Q: What does SCAN give for Ag2B2S3Se (P1, no. 1) (ordered P1 structure with 42% unlike-atom pairs) (remark: doubtful: it includes the strain energy of another functional's geometry)?
A: The total energy minus that of the C2 configuration in which 46% of pairs are unlike is 2.572 meV atom⁻¹.